Task: estimate the r2SCAN result for the (0001) facet of ScNi6Ge4 (space group R-3m) (remark: on (0001), C next to Ni, O to Ge and Ni).
Answer: dissociative adsorption barrier of gas-phase CO2 (r2SCAN) 0.84 eV, r2SCAN activation energy for dissociation of adsorbed CO2 0.91 eV and transition-state (TS) energy for CO2 splitting at the r2SCAN level 0.84 eV

Q: What does r2SCAN give for the (10-12) facet of CePdAs (space group P63/mmc) (remark: on (10−12), with the saddle 0.87 eV below the gas)?
A: The dissociative adsorption barrier of gas-phase CO2 (r2SCAN) is 0.00 eV.

Task: estimate the r2SCAN result for the (0001) facet of MnCo7 (space group P-6m2) (remark: on the MnCo3 side of (0001), nearest to Mn).
Answer: dissociative adsorption barrier of gas-phase CO2 (r2SCAN) 0.045 eV

Q: What does r2SCAN give for the (110) facet of ErAu2 (space group I4/mmm) (remark: on (110), next to Er)?
A: The dissociative adsorption barrier of gas-phase CO2 (r2SCAN) is 0.522 eV, the r2SCAN activation energy for dissociation of adsorbed CO2 is 1.00 eV and the transition-state (TS) energy for CO2 splitting at the r2SCAN level is 0.52 eV.

Q: What does r2SCAN give for the (011) facet of HfZnAl (space group Imma) (remark: on the Hf side of (011), with the saddle 2.35 eV below the gas)?
A: The dissociative adsorption barrier of gas-phase CO2 (r2SCAN) is 0.00 eV.

Task: estimate the r2SCAN result for the (0001) facet of hcp Co (remark: on (0001)).
Answer: dissociative adsorption barrier of gas-phase CO2 (r2SCAN) 0.251 eV, r2SCAN activation energy for dissociation of adsorbed CO2 0.32 eV, transition-state (TS) energy for CO2 splitting at the r2SCAN level 0.25 eV and adsorption energy ΔE_ads of CO2 dissociated into neighboring fragments, calculated with r2SCAN -0.70 eV

Task: estimate the r2SCAN result for the (101) facet of MgPd2Sn2 (space group Pmmn) (remark: on (101), nearest to Mg and Pd).
Answer: dissociative adsorption barrier of gas-phase CO2 (r2SCAN) 0.68 eV, r2SCAN activation energy for dissociation of adsorbed CO2 1.36 eV, transition-state (TS) energy for CO2 splitting at the r2SCAN level 0.68 eV and adsorption energy ΔE_ads of CO2 dissociated into neighboring fragments, calculated with r2SCAN 0.05 eV

Q: What does r2SCAN give for the (110) facet of LiCuIn4 (space group I4/mcm) (remark: on the second side of (110), C next to Cu, O to In and Li)?
A: The dissociative adsorption barrier of gas-phase CO2 (r2SCAN) is 0.225 eV, the r2SCAN activation energy for dissociation of adsorbed CO2 is 0.90 eV, the transition-state (TS) energy for CO2 splitting at the r2SCAN level is 0.22 eV and the adsorption energy ΔE_ads of CO2 dissociated into neighboring fragments, calculated with r2SCAN is -0.49 eV.